First-principles data

formula, case, theory, remark, result
"monoclinic Hf0.5Zr0.5O2, space group P21/c, with Al on 6.25% and Ta on 6.25% of cation sites", "zero stress, one Hf14Zr14Al2Ta2O64 special quasirandom structure (SQS)", DFT (LDA), not checked against measurements, computed band gap Eg (counting any defect levels) 3.49 eV
(-111) surface of β-ZrF4, "reaction Zr(C2H5)* + F* + C2H6(g) → Zr(C2H5)2* + HF(g) at a top Zr atom (originally bonded to 6 F), surface unit cell of 1.80 nm²", rev-vdW-DF2//r2SCAN+rVV10, not checked against measurements, reaction energy ΔE for taking up the ligand 2.87 eV
Ni at the coincidence interface of Mo(110) with β-Si3N4(0001), "one solute atom per 1.05 nm², matched at 15:2 surface cells, rotated by 19.5°, Si3N4 strained by 3.6% and 1.5%", DFT (r2SCAN), "this method missed its lab check; an idealized interface, with no sites tried inside the Si3N4; the fracture surfaces are metastable; includes a transfer of charge that parted faces wouldn't have", "solute-induced change in the work of separation per solute atom in the Rice-Wang model, solute on the Si3N4 side after fracture (negative = embrittling) 0.11 eV; change in Griffith work of interfacial separation due to the solute, per unit area, solute on the Si3N4 free surface after cleavage 0.02 J/m^2"
reaction N2H4* + Cl* → NH2NH* + HCl* on the W(110) surface, -, optB88-vdW//rev-vdW-DF2, the same calculation in rev-vdW-DF2 missed its lab check, E_act vs. separately adsorbed reactants 1.51 eV
amorphous gallium-zinc oxide (1:5 Ga:Zn), "Zn atom (bonded to 4 O at 1.92 to 2.04 Å), pristine structure from quench run 2", DFT (r2SCAN), such values missed their lab check; a learned potential made the glass, ⁶⁷Zn quadrupole coupling C_Q (eQV_zz/h) 27.9 MHz; ηQ 0.63
elementary step TiHNF* → TiHN* + F* at the N/Ti-terminated (100) surface of TiN, -, RPBE//rev-vdW-DF2, -, activation energy from the adsorbed reactant 1.88 eV
non-crystalline Si3N4 with 4.3 surface NH2 and 4.3 surface NH per square nanometer, "reaction N-[C3H7Cl2Si]* + HfCl4 → N-HfCl3* + [C3H7Cl2Si]Cl at a full inhibitor layer of trichloro(propyl)silane (bound by Si(nPr)Cl3 + H* → SiC3H7Cl2* + HCl; 2.6 per nm²), 1.16 nm² surface unit cell", HSE06-D3(BJ)//r2SCAN+rVV10, not checked against measurements; its edge-sharing tetrahedra may be unusually reactive; one patch of a glass that a learned potential made; the slab has a lower form, "reaction energy to the adsorbed products, relative to the separated reactants 0.18 eV; ΔE_rxn (separated reactants → separated products) 0.82 eV"
amorphous Al2O3 with 7.2 OH per nm², "reaction Mo(CO)6 → Mo(CO)5* + CO at a full inhibitor layer of butylamine (bound by BuNH2 + OH* → C4H10N* + H2O; 3.6 per nm²), less one molecule per cell,, 1.11 nm² cell, gas at 10 Pa", transition-state theory on r2SCAN+rVV10, not checked against measurements; one patch of a glass that a learned potential made; the separated products may be too high; the slab has a lower form; with estimated vibrations, −kB d ln k_des/d(1/T) of the gaseous product at 250 °C 0.27 eV; log10 A (s⁻¹) for desorption of the gaseous product at 250 °C 15.6; log10 of the desorption rate constant of the gaseous product in s⁻¹ at 250 °C 13.0
isolated neutral Cl–Kr diatomic system, putative electronic ground state, scalar-relativistic r2SCAN, -, HOMO eigenvalue at an interatomic distance of 0.5 Å -4.26 eV; HOMO eigenvalue at an interatomic distance of 0.6 Å -3.49 eV; HOMO eigenvalue at an interatomic distance of 0.7 Å -3.33 eV; HOMO eigenvalue at an interatomic distance of 0.8 Å -3.97 eV; HOMO eigenvalue at an interatomic distance of 0.9 Å -2.52 eV; HOMO eigenvalue at an interatomic distance of 1 Å -1.47 eV
bare Pt(111), "one impact of a neutral 14.3 eV Xe atom, incident at 45° from the normal, on a line that passes 1.59 Å from Pt at the top and 1.69 Å from Pt at the top, slab at 0 K, depths below the host's highest atom, negative above it", r2SCAN molecular dynamics, "one trajectory, not a mean", slab KE at t = 83.9 fs 0.88 eV; slab KE at t = 91.2 fs 1.90 eV; slab KE at t = 130.7 fs 2.91 eV; slab KE at t = 168.8 fs 2.71 eV; slab KE at t = 224.5 fs 1.80 eV; slab KE at t = 261.6 fs 1.90 eV
gaseous [V(SH)4]2, -, ωB97M(2)//PBE0-D3(BJ), a ground state's spin is unsure, relative energy of the broken-symmetry singlet (triplet = 0) 1.1 kJ mol⁻¹
the reaction CH2NH* → CH2* + NH* on Al-terminated Al3Ti(110), -, harmonic transition-state theory on r2SCAN+rVV10//rev-vdW-DF2, the same calculation in rev-vdW-DF2 missed its lab check on barriers, "log10(k1/s⁻¹), forward step, T = 200 °C 4.2; log10(k1/s⁻¹), forward step, T = 300 °C 5.8; log10(k1/s⁻¹), forward step, T = 400 °C 7.0; log10(k_rev/s⁻¹) at 300 °C, per site at unit coverages -6.1; log10 of the reactive sticking coefficient at 300 °C 0.0"
gas-phase reaction WO(NMe2)4 → WO(NMe2)3 + NMe2, -, a collision-limit estimate on ωB97M(2)//PBE0-D3(BJ), not checked against measurements, upper bound on log10(k∞/s⁻¹) at 200 °C -4.8; upper bound on log10(k∞/s⁻¹) at 300 °C -0.5; upper bound on log10(k∞/s⁻¹) at 400 °C 2.6
wurtzite Ga0.75Sc0.25N with La on 8.33% of the cation sites, "stress-free, one quasi-random Ga32Sc12La4N48 cell", hybrid DFT (HSE06), not checked against measurements, ε⊥(0) relative to c at fixed strain 11.42; static dielectric constant along c at fixed strain 14.50
"chlorinated m-HfO2(-111), terminal Cl 2.3 nm⁻², bridging Cl 6.9 nm⁻²", "etch step *HfCl2 + *O + HF(g) + HF(g) → *HfCl2-F + *O-H + HF(g) (HF splitting its H-F bond over HfCl2 and O, with a second HF as the proton's relay), at a site where one Hf atom starts bonded to O at 1.98, O at 2.03, O at 2.06, O at 2.17, O at 2.31, Cl at 2.42, Cl at 2.73 Å, 1.31 nm² cell", rev-vdW-DF2//r2SCAN+rVV10, not checked against measurements; a better way to the gas may need less; includes the strain of a crowded layer, ΔE_des of the gaseous product 0.62 eV
"CoCp(CO)2 adsorbed on Ge(100)-(2×1), with one Cl on each dimer atom", "molecular adsorption, coverage 0.78 nm⁻²", r2SCAN+rVV10, -, net Bader charge of the adsorbate 0.08 e; vacuum-level change caused by the adsorbate -0.44 eV
amorphous InGaZnO4 with 6.9 OH groups/nm², "surface Ga atom (bonded to 4 O, and to N of the adsorbate; 0.8 Å below the adsorbate-free surface's top heavy atom) beside reacted Sn(NMe2)4 (turned into C8H25N4Sn (with H from the slab, on Ga and O)), adsorbate coverage of 0.86 per nm²", r2SCAN+rVV10, "one small patch, and a learned potential made the glass; the surface is metastable, as it has a lower form; other products may be lower", shortest Ga-O bond distance 1.85 Å; largest bond length d(Ga–O) 2.02 Å; distance from surface Ga to the bonded N atom of the adsorbate 2.01 Å
the gas-phase oxidative addition Mo(CO)5 + HI → MoHI(CO)5, -, ωB97X-D3(BJ), -, "relative entropy ΔS of the singlet TS in step 2 of 2 at 298 K and 1 bar (separated reactants as zero) -146.1 J/(mol K); ΔZPVE (TS minus isolated reactants, singlet PES, step 2 of 2) 2.2 kJ mol⁻¹"
the reaction RhCl(PF3)2* + Zn* → Rh(PF3)2* + ZnCl* on Rh(111), -, r2SCAN+rVV10//rev-vdW-DF2, "the same calculation in rev-vdW-DF2 missed its lab check; the saddle is only one stage's, and another may be higher; DFT didn't follow the whole path; the slab's lower magnetic state isn't used; the top lies below the separated reactants or products", E_act vs. separately adsorbed reactants 0.19 eV
amorphous SiO2 surface bearing 1.4 free OH groups per square nanometer, "etch step (*O)3SiF + HF(g) → (*O)2SiF2 + *OH (HF breaking the Si-O back bond, with a neighbouring group of the surface as the proton's relay), central Si with r(Si–F) = 1.58 Å and r(Si–O) = 1.62, 1.64, 1.66 Å before reaction, scissile bond 1.62 Å, A_cell = 1.45 nm²", r2SCAN+rVV10, "one patch of a glass that a learned potential made; one site of one small amorphous model; the surface is metastable, as it has a lower form", ZPE correction to the activation energy from the adsorbed state -0.07 eV; ΔZPE (separated reactants → TS) 0.01 eV; ΔE_ZPE of adsorption into the pre-reaction state 0.08 eV; ZPE(product) − ZPE(separated reactants) 0.12 eV
CH2C(C)C(CH2)CH2 adsorbed on the Ru(10-15) surface, -, RPBE//rev-vdW-DF2, the same calculation in rev-vdW-DF2 missed its lab check, energy of formation from CH4(g) and H2(g) 6.42 eV
O_N substitutional defect in the TaN(001)/m-HfO2(001)/TaN(001) heterostructure, "at interface 1 in the electrode's terminating plane, bound to 5 Ta, defect density 7.5×10¹³ per cm²", DFT (r2SCAN), one site in one model; not checked against measurements, "formation energy at the metal gate Fermi level, chemical potentials from O2 and N2 molecules -1.40 eV"
2H-aluminium nitride, "V_N, q = +1, defect density 1×10²⁰ cm⁻³, without phonon-carrier scattering, orientational average", HSE06 (partly with r2SCAN force constants) + T-matrix and Boltzmann transport, the same calculation in r2SCAN missed its lab check on dopants that give free carriers; the defect's scattering is probably a little low; a lower structure may have been missed; this charge state may not be the stable one, lattice thermal conductivity κL at 200 K 294 W m-1 K-1; lattice thermal conductivity κL at 400 K 137 W m-1 K-1; lattice thermal conductivity κL at 600 K 92.9 W m-1 K-1
exchange reaction RhF6(g) + AlCl3(g) → RhClF5(g) + AlCl2F(g), -, PBE0-D3(BJ)//ωB97X-D3(BJ), not checked against measurements; a lower saddle may exist, "transition-state enthalpy at 298 K (relative to the separated reactants, quartet path, step 1 of 2) -177.7 kJ/mol"
clean (111) surface of copper, "reaction HfI4 → HfI3* + I* at a full inhibitor layer of pyridine (bound by pyridine → C5H4N* + ½ H2; 4.7 per nm²), 1.48 nm² surface unit cell", r2SCAN+rVV10, "the inhibitors move aside, over an unknown barrier", net Bader charge of the reacting Cu atom at the TS 0.06 e; net Bader charge of the reacting Hf atom at the TS 1.99 e; net Bader charge of the reacting I atom at the TS -0.40 e
"hydroxylated hexagonal La2O3(0001), with 10.0 OH per nm²", "etch step *La + *OH + HBr(g) → *La-Br + H2O(g) (HBr turning OH into H2O), surface unit cell of 1.20 nm²", r2SCAN+rVV10, "the saddle covers only a later part of the step; the saddle may be that of another motion; the surface has many forms, and lower ones may exist; the surface is metastable, as it has a lower form", "La-Br separation at the saddle point (bond formed in the reaction) 4.21 Å; O-H separation at the saddle point (bond formed in the reaction) 0.97 Å; Br-H separation at the saddle point (bond broken in the reaction) 2.59 Å; O-La interatomic distance at the saddle point, shorter of two bonds the reaction breaks 4.11 Å; O-La interatomic distance at the saddle point, longer of two bonds the reaction breaks 4.71 Å; ω_imag at the TS, lower bound on its absolute value 30 cm-1"
amorphous InGaZnO_x (In/Ga/Zn molar ratio 5/1/6), "Zn atom (bonded to 4 O at 1.98 to 2.08 Å), pristine structure from quench run 4", r2SCAN with semicore states, such values missed their lab check; a learned potential made the glass, ⁶⁷Zn quadrupole coupling C_Q (eQV_zz/h) 12.9 MHz
gaseous SiCl(NH2), name: amidochlorosilicon, PBE0-D3(BJ)//ωB97X-D3(BJ), not checked against measurements, ionisation energy (vertical) 9.37 eV; adiabatic IP 8.83 eV; EA (adiabatic) 0.29 eV; vertical detachment energy of the anion 1.20 eV
the gas-phase dissociative ionization e⁻ + TiCl2(OMe)2 → TiCl(OMe)2⁺ + Cl + 2 e⁻, -, B2GP-PLYP-D3(BJ)//ωB97X-D3(BJ), not checked against measurements, 0 K thermochemical limit for the reaction 11.42 eV
amorphous InGaZnO_x (In/Ga/Zn molar ratio 3/1/2), "Zn atom (neighbours O at 1.95, 1.97, 2.06 and 2.10 Å; nearest metal In at 2.94 Å; 4.24 Å from the defect) at interstitial H (charge 0; as H on metal; nearest metals Zn at 1.8 Å, In at 2.3 Å, In at 2.8 Å, Zn at 3.0 Å and Ga at 3.1 Å)", HSE06 on r2SCAN geometries, a learned potential made the glass; the structure isn't a minimum in HSE06; this form is never the stable one in HSE06, s-orbital spin population in the atom's PAW sphere 0.002 electrons; p spin population ρp inside the atom's PAW sphere 0.002 electrons; d contribution to the atomic spin moment inside the PAW sphere 0.002 electrons
abstraction reaction MoOF4 + SiCl3 → MoOF3 + SiCl3F in the gas phase, -, transition-state theory with Eckart tunneling on r2SCAN-D4//ωB97X-D3(BJ), "not checked against measurements; part of the path wasn't followed, so the barrier may be higher; overstated, as the saddle lies below the reactants", log₁₀[k∞(100 °C)/(cm³ molec⁻¹ s⁻¹)] -12.0; log₁₀[k∞(200 °C)/(cm³ molec⁻¹ s⁻¹)] -12.6; log₁₀[k∞(300 °C)/(cm³ molec⁻¹ s⁻¹)] -13.0; log₁₀[k∞(400 °C)/(cm³ molec⁻¹ s⁻¹)] -13.2
the second intermediate in the aqueous cleavage of the Si-N bond of Si(OH)3-NHSiH3 (a cluster model of silicon nitride) by water (helped by H3PO4), "3 further explicit waters, etchant at 1 mol/L, associative path; at this point: adduct", ωB97M-V/SMD//B3LYP-D4, -, Wiberg index of the scissile Si–N bond to the leaving group 0.40; IAO atomic charge at the Si centre 1.85 e; IAO partial charge of the leaving nitrogen atom -0.93 e